DFT results

Q: What does DD-PBE0 on HSE06 geometries give for sodium at a substitutional site in cubic diamond (C) (charge -2, spin 1/2, about C3v symmetry, nucleus: C with 4 C at 1.47 to 1.56 Å and 1 Na at 2.46 Å, 1.47 Å from the atom with the most spin, mean of 3 alike)?
A: The ¹³C Fermi contact term a is -21.4 MHz, the ¹³C anisotropic hyperfine parameter b (A∥ = a + 2b) is -1.07 MHz and the spin-up minus spin-down electron count in the atom's Voronoi cell is -0.004 electrons.

Q: What does PBEsol on HSE06 geometries give for Mg on Si's site next to Si on C's site in 4H-SiC (P63mc) (4H polytype, charge +1, spin 1/2, on the hexagonal site of Si and the quasi-cubic site of C, about Cs symmetry, nucleus: C with 3 Si at 1.87 to 1.99 Å and 1 Mg at 2.14 Å, 2.33 Å from the atom with the most spin, mean of 2 alike) (remark: this charge is never the stable one)?
A: The ¹³C Fermi contact term a is 32.3 MHz, the ¹³C anisotropic hyperfine parameter b (A∥ = a + 2b) is 6.32 MHz and the spin-up minus spin-down electron count in the atom's Voronoi cell is 0.067 electrons.